Computed values

When Ag5Sb2Ni3O10 (P-1) is calculated with r2SCAN, the largest atomic spin magnetic moment is 1.650 μ_B.

When hexagonal chromium iron arsenide (CrFeAs) (P-62m, hexagonal) is calculated with PBE (remark: not the ground state), the mean atomic volume is 13.0 Å^3/atom.

When tetragonal intermetallic Zr2Ag (I4/mmm, tetragonal) (uniaxial [100] strain of +2%) is calculated with PBEsol, the average DOS within approximately ±0.2 eV of the Fermi level is 0.587 states/eV per atom and the Fermi-surface average of v_F is 4.060 10⁵ m/s.

When orthorhombic Na2PbSiO4 (Pmmm, orthorhombic) is calculated with PBE+D3(BJ), the average DOS within approximately ±0.2 eV of the Fermi level is 0.196 states/eV per atom, the modulus of rigidity (Hill average) is 41.39 GPa and the aggregate Young's modulus Y (VRH) is 109.5 GPa.

When hexagonal intermetallic HfZrPd2Al2 (P-62m, hexagonal) is calculated with PBEsol, the E_f is -0.77 eV per atom.

We ran PBEsol on tetragonal InBP2 (P-4m2, tetragonal) (remark: without LO-TO splitting) and found that its highest optical phonon frequency at Γ is 637 cm⁻¹.

When tetragonal calcium zirconium tin oxide (Ca2ZrSnO6) (P4/mmm, tetragonal) (lattice parameters set to Sr2ZrSnO6 values) is calculated with HSE06@PBE, the calculated minimum direct energy gap is 4.685 eV.

When AuScH4 (Cmmm) is calculated with MS2, the average DOS within approximately ±0.2 eV of the Fermi level is 0.109 states/eV per atom.

When monoclinic ordered Mg0.25Hg0.75S (Pm, monoclinic) is calculated with r2SCAN (remark: doubtful), the E_f is -0.55 eV per atom.

When orthorhombic K2Sr8Si3S5 (Fmm2, orthorhombic) is calculated with r2SCAN (remark: doubtful: the average over energy may be far from the value at the Fermi level itself, and can even change the other way), the average DOS within approximately ±0.4 eV of the Fermi level is 0.470 states/eV per atom.

When rock-salt TiN (Fm-3m) (+1% uniaxial strain along [001]) is calculated with PBEsol, the density is 5.484 g/cc, the mean NN distance is 2.100 Å, the minimum first-shell distance around Ti is 2.100 Å, the maximum first-shell Ti–neighbour separation r_max is 2.124 Å and the average lateral strain is -0.147 %. In the lab, unstrained TiN (cubic, Fm-3m) shows a density of 5.4 g/cm³ (293 K).

We ran HSE06@PBE on tetragonal barium hafnium lead oxide (Ba2HfPbO6) (P4/mmm, tetragonal) and found that its calculated band gap E_g is 1.21 eV.